Computed values

orthorhombic V$_{2}$FeSi (vanadium iron silicide) [Ama2, no. 40] by r2SCAN -> ρλ along the worst axis 30.7 ×10⁻¹⁶ Ω m²
tetragonal intermetallic La$_{3}$PtIn$_{11}$ [P4/mmm, no. 123] by r2SCAN -> shortest Pt–In distance 2.81 Å, first-neighbor distance r(In–In) 2.99 Å, shortest La–In distance 3.31 Å
tetragonal CsK$_{2}$MnBr$_{5}$ (cesium potassium manganese bromide) [I4/mcm, no. 140] by r²SCAN+U+rVV10 -> E$_{form}$ -1.77 eV per atom
monoclinic intermetallic PtCuZn$_{4}$ [C2/m, no. 12] by r2SCAN -> real part of the dielectric function at 633 nm -11, imaginary permittivity ε″ at 633 nm 11
tetragonal Fr$_{2}$GaF$_{5}$ (francium gallium fluoride) [P4/mmm, no. 123] by r2SCAN -> average Bader volume of Fr 38.4 Å³, average Bader volume of Ga 6.6 Å³, average Bader volume of F 15.3 Å³
tetragonal ordered LaIr$_{2}$As$_{1.5}$P$_{0.5}$ [P$\bar{4}$m2, no. 115] by r2SCAN -> elastic stiffness C11 253 GPa, elastic stiffness C12 120 GPa, elastic stiffness C13 123 GPa, elastic stiffness C33 270 GPa, elastic stiffness C44 79.5 GPa, elastic stiffness C66 78.2 GPa
Rb3PuNb2O8 [P-3m1] by r2SCAN -> m$_{e}$* 5.00 mₑ
Ni2TiSi [P63/mmc] by r2SCAN -> density of states at the Fermi level 0.74 per eV per atom
triclinic Li$_{2}$Cs$_{2}$SiO$_{4}$ [P$\bar{1}$, no. 2] by r2SCAN -> electronic band gap at the r2SCAN level without SOC 4.65 eV
tetragonal NpAgSb$_{2}$ (neptunium silver antimonide) [P4/nmm, no. 129] by r2SCAN -> shortest Ag–Sb distance 2.89 Å, first-neighbor distance r(Sb–Sb) 3.07 Å, shortest Np–Sb distance 3.22 Å
tetragonal intermetallic CrNi$_{6}$Ir [I4/mmm, no. 139] by r2SCAN -> unscreened Drude plasma frequency ħω_p 4.47 eV, lowest principal unscreened plasma frequency 4.27 eV, localized surface plasmon resonance quality factor −ε$_{1}$/ε$_{2}$ at 633 nm 0.41, solar energy absorption of an opaque layer 29 %, visible light transmittance of a 10 nm film 14 %, energy width ΔE of the hyperbolic window 0.00 eV
rhombohedral Pu$_{4}$ZrO$_{10}$ (plutonium zirconium oxide) [R$\bar{3}$m, no. 166] by r2SCAN -> magnetization M 0.00 Bohr magnetons per atom
TaNi12Ga3 [P4/mmm] by r2SCAN -> shortest Ni–Ga distance 2.48 Å, first-neighbor distance r(Ni–Ni) 2.50 Å, shortest Ta–Ni distance 2.53 Å
orthorhombic ZnEuGeS$_{4}$ [Fddd, no. 70] by r2SCAN -> 5d-projected local density of states at the Fermi level per eV per europium atom 0.038, 4f-projected local density of states at the Fermi level per eV per europium atom 2.73, 3d-projected local density of states at the Fermi level per eV per zinc atom 0.002, 4s-projected local density of states at the Fermi level per eV per germanium atom 0.066, 4p-projected local density of states at the Fermi level per eV per germanium atom 0.026, 3p-projected local density of states at the Fermi level per eV per sulfur atom 0.037
monoclinic intermetallic Sr$_{3}$Cu$_{2}$Zn$_{4}$ [C2/m, no. 12] by r2SCAN -> colour parameter L* 85, a* value -2, b* (CIELAB color) 5, CIE 1976 a,b chroma 5
orthorhombic MgPt$_{3}$O$_{6}$ (magnesium platinum oxide) [Cmmm, no. 65] by r2SCAN -> average Bader volume of Mg 5.1 Å³, average Bader volume of Pt 14.3 Å³, average Bader volume of O 10.6 Å³
monoclinic Co$_{5}$RhSe$_{12}$ (cobalt rhodium selenide) [C2/m, no. 12] by r²SCAN+rVV10 -> E$_{form}$ -0.31 eV per atom
C11H14ClN3O3S [P-1] by r²SCAN+rVV10 shifted to the HSE06 gap -> real part of the refractive index at 589 nm with the electric field 34° off the a axis 1.60, index of refraction at 589 nm for light polarized 46° from the c-axis 1.94, refractive index at 589 nm for light polarized at 30° to b 2.47
orthorhombic intermetallic La$_{2}$Cu$_{3}$Au [Fmmm, no. 69] by r2SCAN -> real part of the dielectric function at 633 nm -11, imaginary permittivity ε″ at 633 nm 6.7
rhombohedral intermetallic ZnGa$_{12}$Al$_{7}$ [R$\bar{3}$, no. 148] by r2SCAN -> elastic stiffness C11 72.2 GPa, elastic stiffness C12 64.4 GPa, elastic stiffness C13 53.5 GPa, elastic stiffness C33 50.9 GPa, elastic stiffness C44 6.8 GPa, elastic stiffness C14 5.4 GPa
orthorhombic SmBiW$_{2}$O$_{9}$ (samarium bismuth tungsten oxide) [Pnma, no. 62] by r²SCAN shifted to the HSE06 gap -> long-wavelength index of refraction 2.14, ε$_{inf}$ 4.57, n(589 nm) 2.20, long-wavelength refractive-index anisotropy 0.086, Δn at 589 nm 0.099, Abbe no. 27
orthorhombic Ti$_{4}$C$_{2}$Se [Cmcm, no. 63] by r2SCAN -> R(450 nm) 42 %, R(550 nm) 46 %, R(633 nm) 51 %, R(650 nm) 51 %
CsRbPb2As2 [P3m1] by r²SCAN+rVV10 -> energy spacing of the two uppermost valence bands 0.56 eV
Sr2UNpS6 [P21/c] by r²SCAN+rVV10 -> N$_{v}$ at 300 K 9.6e+20 per cm³, spacing between the uppermost valence band and the next one of like spin 0.00 eV, depth of the opposite-spin valence-band top below the VBM 1.47 eV